Calculated properties

[GGA-PBEsol] CuCd2Al (Pm): average Cu-site bond length (10 nearest neighbors) = 2.715 Å